First-principles data

The scandium-silicon pair ($\mathrm{Sc_{Hf}}$–$\mathrm{Si_{Hf}}$) in monoclinic HfO$_{2}$ (charge -2, spin 1/2, about C1 symmetry, nucleus: Sc with 7 O at 2.05 to 2.31 Å, part of the defect, 2.88 Å from the atom with the most spin) was studied in r²SCAN on HSE06 geometries (remark: not checked against measurements), where its quadrupole coupling eQVzz/h of ⁴⁵Sc equals -10.7 MHz.
Within r²SCAN, a Zn atom (bonded to 4 O at 1.85 to 2.09 Å) in amorphous indium gallium zinc oxide with an atomic ratio of In:Ga:Zn = 2:1:3 (defect-free, melt-quenched sample 5) (remark: such values missed their lab check; a learned potential made the glass) is found to have a quadrupole coupling C_Q of ⁶⁷Zn of -31.7 MHz and a field-gradient asymmetry η of 0.17.
The reaction Se-Se + CH3OH → Se-OCH3 + H-Se of one molecule with one Se-Se bond in amorphous GeSe2 (at one 2.38 Å bond picked for a low transition state, with the attacked Se bonded to 1 Ge and 1 Se, and the leaving Se to 1 Ge and 1 Se at an angle of 96° to the bond) was studied in transition-state theory on r²SCAN+rVV10 (remark: not checked against measurements; a learned potential made the glass; a higher saddle may lie on the way; counted from a lower form of the glass; no tunnelling or back reaction), where its log10 of the rate per bond in s⁻¹ (in equilibrium with the gas at 1 bar, 400 °C) equals -5.6 and its log10 of the rate per bond in s⁻¹ (in equilibrium with the gas at 1 bar, 900 °C) equals -1.2.
Within PBEsol on r²SCAN+rVV10 geometries, an MFM capacitor at V = 0 (film: Pca21 ZrO$_{2}$ (111), both electrodes: Ru (0001)) (6 cation planes thick, hcp Ru strained to fit the film, abrupt single-domain model, polarization counted from cubic fluorite, with 1/2 O removed and 1/2 F added for each outermost cation at its top interface, polarized away from the top interface) (remark: the same calculation in HSE06 missed its lab check) is found to have an electron barrier (interface that the polarization points away from) of 1.17 eV, an electron barrier (interface that the polarization points toward) of 1.59 eV, a hole barrier (interface that the polarization points away from) of 2.64 eV and a hole barrier (interface that the polarization points toward) of 2.22 eV.
Within BEEF-vdW on rev-vdW-DF2 geometries, an ordered monolayer of the carboxylic acid C11H5F17O2 (R-COOH → RCOO* + H*, R = 1H,1H,2H,2H-perfluorodecyl, H* on a surface anion) on bare MgO(100) surface (remark: not checked against measurements; a small difference, which magnifies errors) is found to have a reaction energy per added molecule (on going from 2.84 to 3.25 per nm², negative if favourable) of -2.4 eV and a reaction energy per added molecule (on going from 3.25 to 3.79 per nm², negative if favourable) of -1.4 eV.
A Ga atom (bonded to 4 O at 1.79 to 1.95 Å) in amorphous ternary oxide containing gallium and zinc in a mole ratio of 5 to 1 (defect-free, melt-quenched sample 3) was studied in HSE06 on r²SCAN geometries (remark: such values missed their lab check; a learned potential made the glass), where its quadrupole coupling C_Q of ⁷¹Ga equals 24.1 MHz.
Interstitial O paired with Mg substituting for Ru in hexagonal Ru (space group P6$_{3}$/mmc, hexagonal) (96 atoms in the defect-free supercell) was studied in PBEsol on rescaled r²SCAN geometries (remark: not checked against measurements), where its binding energy (of the most stable configuration found, positive if they attract) equals 1.079 eV.
The silicon-tantalum pair ($\mathrm{Si_{Zr}}$–$\mathrm{Ta_{Zr}}$) in baddeleyite (ZrO$_{2}$) (charge +1, C1 symmetry, local vibrational mode: the 2nd highest of 2, mainly a stretch of O-Si) was studied in RPBE at r²SCAN's lattice (remark: its lab check passed, but had no case like this), where its harmonic wavenumber equals 843 cm-1.
Tellurium-site tin ($\mathrm{Sn_{Te}}$) in rhombohedral Bi$_{3}$SbTe$_{6}$ (space group R$\bar{3}$m, rhombohedral) (ordered alloy, 6c site coordinated by 3 Bi (mean distance 3.07 Å), elemental reservoirs) was studied in r²SCAN+rVV10 with HSE06 band edges (remark: not checked against measurements), where its formation energy with Fermi level in mid gap equals 1.36 eV and its most stable charge with Fermi level in mid gap equals -2 e.
Within rev-vdW-DF2, the sublimation 1/2 V2(OiPr)8(s) → VC12H28O4(g) (crystal of discrete molecules packed in P$\bar{1}$, 1 f.u. in the primitive cell) (remark: this method missed its lab check on differences between like compounds) is found to have a change in zero-point energy on sublimation of -6.0 kJ/mol.
SF$_{6}$/In$_{0.5}$Ga$_{0.5}$As(110), clean surface (undissociated, 0.69 molecules/nm²) was studied in r²SCAN+rVV10 (remark: the alloy is an ordered stand-in; at best metastable, as a reacted form is lower in r2SCAN+rVV10), where its net Bader charge on the adsorbate equals -0.06 e and its vacuum level shift on adsorption equals -0.16 eV.
the aqueous-phase reaction of two molecules of HF with the low-k SiCOH model cluster Si(OSiH$_{3}$)(OH)$_{2}$–CH$_{3}$ that breaks the Si–C bond (3 extra explicit H2O, [preassociated etchant] = 1 M, associative mechanism) was studied in PBE0-D3(BJ)/SMD//B3LYP-D4 (remark: this method missed its lab check), where its Gibbs energy of the reactant complex relative to the separated reactants (25 °C) equals 17.8 kJ/mol, its Gibbs energy of the first transition state relative to the separated reactants (Si-F forms and 2 H transfers, 25 °C) equals 77.2 kJ/mol, its Gibbs energy of the intermediate relative to the separated reactants (adduct, 25 °C) equals 57.1 kJ/mol, its Gibbs energy of the second transition state relative to the separated reactants (Si-C breaks and 2 H transfers, 25 °C) equals 169.4 kJ/mol and its Gibbs energy of the product complex relative to the separated reactants (25 °C) equals -79.1 kJ/mol.
Within harmonic transition-state theory on r²SCAN+rVV10//rev-vdW-DF2, the reaction Ir(C2H4)2(acac)* → Ir(C2H4)2* + acac* on Ir(111) precovered with 7.4 O per nm² (1.61 nm² cell, acac: acetylacetonate) (remark: the same calculation in rev-vdW-DF2 missed its lab check on clean surfaces' barriers; may be too fast, as any rise to the separated fragments isn't counted) is found to have a log10 of the forward rate constant in s⁻¹ (200 °C) of 4.2, a log10 of the forward rate constant in s⁻¹ (300 °C) of 6.2, a log10 of the forward rate constant in s⁻¹ (400 °C) of 7.7 and a log10 of the reaction probability per collision from the gas (300 °C, if the layer doesn't block it) of 0.0.
Within PBE0-D3(BJ)/SMD//B3LYP-D4, aqueous-phase scission of the silicon–oxygen bond in Si(OSiH$_{3}$)$_{3}$-OSiH$_{3}$ (a molecular model for SiO$_{2}$) by H$_{3}$PO$_{4}$ (explicit solvation by 3 further H2O, 1 mol dm⁻³ etchant, by an associative mechanism) (remark: this method missed its lab check) is found to have a Gibbs energy of the first transition state relative to the separated reactants (Si-O forms, 25 °C) of 64.8 kJ/mol and a Gibbs energy of the first intermediate relative to the separated reactants (adduct, 25 °C) of 55.6 kJ/mol.
Within HSE06 on r²SCAN geometries, an O atom (bonded to 3 Ga at 1.82 to 1.94 Å) in amorphous form of Ga$_{2}$O$_{3}$ (defect-free, melt-quenched sample 7) (remark: such values missed their lab check; a learned potential made the glass) is found to have a quadrupole coupling C_Q of ¹⁷O of 5.53 MHz.
HfO$_{2}$ (polar orthorhombic, No. 29) doped with Sr and Ta on 3.12% and 6.25% of the cation sites respectively (no applied stress, one quasirandom Hf$_{29}$Ta$_{2}$SrO$_{64}$ supercell, single-domain homogeneous reversal, Pbcm-mediated, O crossing from one side of the cation planes to the other) was studied in HSE06 on r²SCAN+rVV10 geometries, where its theoretical band gap (at the transition state) equals 5.27 eV.
Within PBE0-D3(BJ)/SMD//B3LYP-D4, Si–C bond cleavage in the SiC or SiCO cluster model SiF$_{3}$-C(SiH$_{3}$)$_{3}$ by F⁻ in aqueous solution (explicit solvation by 3 further H2O, 1 mol dm⁻³ etchant, by an associative mechanism) (remark: this method missed its lab check; rough, as its top isn't a saddle) is found to have a Gibbs energy barrier at 25 °C (largest rise from the reactants or any minimum reached first) of 89.8 kJ/mol and a log10 of the Eyring rate per bond in s⁻¹ (25 °C, 1 mol/L of etchant) of -2.9.
A surface Co atom (bonded to 9 Co, and to Cl of the adsorbate; 0.1 Å above the adsorbate-free surface's top heavy atom; one of 4 alike) beside intact adsorbed ZrCl4 on adsorbate-free Co(0001) (adsorbate coverage of 1.19 per nm²) was studied in RPBE ΔSCF on r²SCAN+rVV10 geometries (remark: its lab check passed, but had no case like this; about the mean of a spin-split line), where its core-level Co 2p3/2 binding-energy shift (relative to the substrate's own line) equals -0.21 eV.
An O atom (bonded to 2 In and 2 Ga; 2.81 Å from the defect) at an O vacancy holding one H (charge -1; as H on metal; the missing O was bonded to 2 In and 2 Ga; nearest metals In at 1.6 Å, In at 2.0 Å, Ga at 2.2 Å, Ga at 3.0 Å and Ga at 3.3 Å) in amorphous ternary oxide containing indium and gallium in a mole ratio of 2 to 1 was studied in LAK on r²SCAN geometries (remark: such values missed their lab check; a learned potential made the glass; it may ionize in a larger cell; metals trap two of the electrons, and in HSE06 such forms are almost never as stable as charge +1; includes a lasting rearrangement of the glass), where its quadrupole coupling C_Q of ¹⁷O equals 1.93 MHz.
The reaction Sn-O + H2 → Sn-H + H-O of one molecule with one Sn-O bond in amorphous ZnSnO$_{3}$ network (at one representative 2.18 Å Sn–O bond, attacked Sn coordinated by 6 O, leaving O by 1 Zn and 2 Sn at 96° and 118° to that bond) was studied in rev-vdW-DF2 on r²SCAN+rVV10 geometries (remark: the same calculation in r2SCAN+rVV10 missed its lab check on reaction energies; a learned potential made the glass; the search is unsure in glasses with a metal; reducing the cations instead may be far more favourable; the molecule falls apart with no barrier), where its reaction energy (from the free gas and the empty glass, negative if favourable) equals 1.23 eV.
Within r²SCAN, an O atom (bonded to 2 In and 1 Ga; 3.61 Å from the defect) at an O vacancy (charge +2; the missing O was bonded to 1 In and 2 Ga; nearest metals Ga at 2.2 Å, Ga at 2.3 Å, In at 2.5 Å, Ga at 2.8 Å and Ga at 3.6 Å) in amorphous In-Ga oxide (In:Ga = 1:1) (remark: not checked against measurements; a learned potential made the glass; without the cell's charged background, about 0.2 eV higher per unit of positive charge; with the core hole its sign may differ) is found to have an initial-state O 1s binding-energy shift (relative to its element's mean in the defect-free film) of -0.15 eV and an initial-state O 1s binding-energy shift (relative to the same atom without the defect) of 0.26 eV.
Within HSE, N on O's site near the interface of amorphous HfO2 on amorphous InGaZn4O7 (2.8 Å into the amorphous HfO2 from interface 2, at a site bonded to 3 Hf + 1 Zn) (remark: one site in one model) is found to have a net spin moment (charge state +2) of 1 μB, a length of the N atom's shortest bond, to O (charge state +2) of 1.340 Å, an intrinsic atomic orbital (IAO) charge of the N atom (charge state +2) of -0.33 e and a largest Hirshfeld spin of one atom, on N (charge state +2) of 0.57 μB.
grain-boundary diffusion of B in the Σ9 (221)[1$\bar{1}$0] symmetric tilt boundary of bcc W was studied in RPBE (remark: the same calculation in r2SCAN missed its lab check), where its activation energy including any defect formation (along [1-10]) equals 1.24 eV, its activation energy including any defect formation (along [11-4]) equals 2.25 eV, its activation energy in the easiest direction minus the bulk's equals -0.33 eV and its activation energy in the easiest direction minus the bulk's, plus the segregation energy equals -3.55 eV.
inward diffusion of O at the Ni/Si-terminated NiSi(010) surface (axes b < a < c, 1.7 O atoms/nm², from its most stable site on the surface to that up to 2.15 Å deep) was studied in rev-vdW-DF2 (remark: not checked against measurements; a whole plane shifted sideways, so it may depend on the slab's size; a lower route may have been missed), where its overall barrier (without zero-point energy) equals 3.46 eV.